When F at an interstitial site (F_i) in Au (Fm-3m) is calculated with PBEsol + defect scattering theory, the Δρ_0/c in the dilute limit is 3.69 μΩ cm per at.%.
When a Ti-on-Si antisite defect (TiSi) in TiSi2 (Cmcm) (Si 4c site with nearest-neighbor Si at 2.38 Å) is calculated with r2SCAN + defect scattering theory (remark: not checked against measurements), the Δρ_0,avg/c in the dilute limit is 38.6 μΩ cm per at.%, the Δρ_0,a/c in the dilute limit is 26.5 μΩ cm per at.%, the dilute-limit defect resistivity per at.% for current along b is 67.1 μΩ cm per at.% and the specific residual resistivity along the c axis (dilute limit) is 22.3 μΩ cm per at.%.
We ran r2SCAN + defect scattering theory on Bi at a substitutional site (BiCu) in Cu (Fm-3m) and found that its Δρ_0/c in the dilute limit is 4.46 μΩ cm per at.%.
When a Si-on-Rh antisite defect (SiRh) in Rh2Si (Pnma) (Rh site, Wyckoff 4c, nearest neighbor Si, d_NN = 2.39 Å) is calculated with r2SCAN + defect scattering theory (remark: not checked against measurements), the Δρ_0,avg/c in the dilute limit is 63.0 μΩ cm per at.%, the Δρ_0,a/c in the dilute limit is 70.6 μΩ cm per at.%, the dilute-limit defect resistivity per at.% for current along b is 71.4 μΩ cm per at.% and the specific residual resistivity along the c axis (dilute limit) is 46.9 μΩ cm per at.%.
We ran r2SCAN + defect scattering theory on Al vacancy in AuAl (P21/m) (the 2e Al site whose nearest neighbor is Au at 2.59 Å, cell with β = 92°) (remark: not checked against measurements) and found that its Δρ_0,avg/c in the dilute limit is 12.2 μΩ cm per at.%, its Δρ_0,a/c in the dilute limit is 19.8 μΩ cm per at.%, its dilute-limit defect resistivity per at.% for current along b is 10.6 μΩ cm per at.% and its specific residual resistivity along the c axis (dilute limit) is 6.28 μΩ cm per at.%.
We ran RPBE + defect scattering theory on Si on Al's site in CuAl2 (I4/mcm) (remark: not checked against measurements) and found that its Δρ_0,avg/c in the dilute limit is 1.50 μΩ cm per at.%.
When Si on Al's site in CuAl (C2/m) (the 2d Al site, cell with β = 125°) is calculated with r2SCAN + defect scattering theory (remark: not checked against measurements), the Δρ_0,avg/c in the dilute limit is 2.07 μΩ cm per at.%, the Δρ_0,a/c in the dilute limit is 2.71 μΩ cm per at.%, the dilute-limit defect resistivity per at.% for current along b is 1.38 μΩ cm per at.% and the specific residual resistivity along the c axis (dilute limit) is 2.25 μΩ cm per at.%.
When Co on Al's site in Al3Ti (I4/mmm) (the 2b Al site, D022 structure) is calculated with RPBE + defect scattering theory (remark: not checked against measurements; the functionals differ widely), the Δρ_0,avg/c in the dilute limit is 16.8 μΩ cm per at.%.
We ran RPBE + defect scattering theory on interstitial N in Al3Y (P63/mmc) (remark: not checked against measurements) and found that its Δρ_0,avg/c in the dilute limit is 42.5 μΩ cm per at.%.
When the Al self-interstitial (Al_i) in NbAl3 (I4/mmm) (Strukturbericht D0_22) is calculated with LAK + defect scattering theory (remark: not checked against measurements; only the initial slope, as a whole at.% may add far less; may not be converged with the cell's size; a host atom left its site as it relaxed), the Δρ_0,avg/c in the dilute limit is 101 μΩ cm per at.%.
We ran PBEsol + defect scattering theory on Cl at an interstitial site (Cl_i) in LuSi (Cmcm) (remark: not checked against measurements) and found that its Δρ_0,avg/c in the dilute limit is 33.1 μΩ cm per at.%.
When a W dopant on a Ni site (WNi) in Al3Ni2 (P-3m1) is calculated with RPBE + defect scattering theory (remark: not checked against measurements), the Δρ_0,avg/c in the dilute limit is 54.9 μΩ cm per at.%.